At the HISS level, an O vacancy with added F near the interface of amorphous HfO2 on monolayer WS2 (1.1 Å into the amorphous HfO2 from interface 1) (remark: one site in one model; shallow levels aren't counted) shows a stable charge across the gap of monolayer WS2 of 1 e.